DFT results

Y2Pt4Zn3 in Cmce
functional: r²SCAN
colour CIELAB (L*): 78
colour CIELAB (a*): 0.00
colour CIELAB (b*): 3
colour CIELAB (C*): 3

Ca2HfTaN4 in P2/m
functional: r²SCAN
colour CIELAB (L*): 44
colour CIELAB (a*): -3
colour CIELAB (b*): -21
colour CIELAB (C*): 21

ZrPt in Cmcm
functional: r²SCAN
colour CIELAB (L*): 75
colour CIELAB (a*): 2
colour CIELAB (b*): 2
colour CIELAB (C*): 3

Zr3Tc in Immm
functional: r²SCAN
colour CIELAB (L*): 78
colour CIELAB (a*): 1
colour CIELAB (b*): -3
colour CIELAB (C*): 3

Sr3Au9In2 in Immm
functional: r²SCAN
colour CIELAB (L*): 86
colour CIELAB (a*): -1
colour CIELAB (b*): 7
colour CIELAB (C*): 7

Ti3MoIn2 in Cmmm
functional: r²SCAN
colour CIELAB (L*): 79
colour CIELAB (a*): 1
colour CIELAB (b*): 2
colour CIELAB (C*): 2

PtAg in Pmmn
functional: r²SCAN
colour CIELAB (L*): 82
colour CIELAB (a*): 1
colour CIELAB (b*): 8
colour CIELAB (C*): 8

cubic Laves phase CaPt2
functional: r²SCAN
colour CIELAB (L*): 80
colour CIELAB (a*): 0.00
colour CIELAB (b*): 6
colour CIELAB (C*): 6

Pd3Au2Zn in Cmmm
functional: r²SCAN
colour CIELAB (L*): 82
colour CIELAB (a*): 0.00
colour CIELAB (b*): 5
colour CIELAB (C*): 5

TmNiGa in Pnma
functional: r²SCAN
colour CIELAB (L*): 79
colour CIELAB (a*): 1
colour CIELAB (b*): 8
colour CIELAB (C*): 8

Ca4Ag3Zn in Pmm2
functional: r²SCAN
colour CIELAB (L*): 87
colour CIELAB (a*): -1
colour CIELAB (b*): 3
colour CIELAB (C*): 3

BaAg6Sn6 in Immm
functional: r²SCAN
colour CIELAB (L*): 86
colour CIELAB (a*): -1
colour CIELAB (b*): 1
colour CIELAB (C*): 1